DFT results

We ran r2SCAN on I bound to the Sc vacancy in Al₃Sc in Pm3̄m, No. 221 (remark: not checked against measurements; the small cell strains the interstitial, raising its energy) and found that its log10 of the vacancy concentration per host atom required to trap 50% of the I at 100 °C is -34.0, its log10 of the vacancy concentration per host atom required to trap 50% of the I at 400 °C is -19.3 and its log10 of the vacancy concentration per host atom required to trap 50% of the I at 800 °C is -12.5. When I bound to the Cu vacancy in CuAl₂ in I4/mcm, No. 140 is calculated with r2SCAN (remark: not checked against measurements; the small cell strains the interstitial, raising its energy), the log10 of the vacancy concentration per host atom required to trap 50% of the I at 100 °C is -30.1, the log10 of the vacancy concentration per host atom required to trap 50% of the I at 400 °C is -17.0 and the log10 of the vacancy concentration per host atom required to trap 50% of the I at 800 °C is -10.9. When I trapped at a vacancy in Ir in Fm-3m is calculated with RPBE on rescaled r²SCAN geometries (remark: not checked against measurements; the small cell strains the interstitial, raising its energy), the log10 of the vacancy concentration per host atom required to trap 50% of the I at 100 °C is -122.2, the log10 of the vacancy concentration per host atom required to trap 50% of the I at 400 °C is -68.3 and the log10 of the vacancy concentration per host atom required to trap 50% of the I at 800 °C is -43.3.